Calculations on the band of the rock of CH3 bonded to Si (mixed with the antisymmetric Si-C stretch of CH3 bonded to Si; the 3rd highest in wavenumber of 3 such; 2 modes per cell) at the reacting site after the step O-H* + SiMe3(NMe2) → O-SiMe3* + HNMe2 on OH-terminated α-Al2O3(1-102) with 4.1 terminal OH nm⁻² and 4.1 bridging OH nm⁻² (cell area 1.2 nm²) with GGA-PBEsol (remark: not checked against measurements; the product may have lower forms) yield an I_IR per cell (E ⊥ surface) of 0.1 km/mol.
With r²SCAN+rVV10, we obtain for the etch step (*Ge)2Ge(OH)2 + H2O(g) + NH3(g) → (*Ge)Ge(OH)3 + *GeH + NH3(g) (H2O breaking the Ge-Ge back bond, with NH3 as the proton's relay; once the site has reacted with 1 H2O) on (2×1) Ge(100) with one hydrogen atom chemisorbed on each atom of the surface dimers (1.28 nm² surface cell) a change in zero-point energy on co-adsorption of the two molecules before they react of 0.19 eV and a ZPE contribution to the overall reaction energy (reactants and products both separated) of -0.01 eV.
With r²SCAN on r²SCAN+rVV10 geometries, we obtain for the reaction Ta-N + HCl → Ta-Cl + H-N of one molecule with one Ta-N bond in Ta3N5 (amorphous) (mean value for 3 representative bonds) (remark: the same calculation in r2SCAN+rVV10 missed its lab check on reaction energies; a learned potential made the glass; the search is unsure in glasses with a metal; many such bonds gave no path; at some sites the attacked bond doesn't fully break) an energy of the product minus that of the free molecule plus the empty glass of 1.97 eV.
With HSE06 on r²SCAN+rVV10 geometries, we obtain for polar orthorhombic (Pca21) Hf0.5Zr0.5O2 with Ba on 6.25% of the cation sites and Nb on 12.5% of the cation sites (zero stress, one Hf13Zr13Nb4Ba2O64 SQS supercell, best unconstrained minimum-energy path found for switching 32 f.u.) (remark: not checked against measurements; the saddle is unconfirmed) a ferroelectric switching energy barrier of 2.1 meV per formula unit.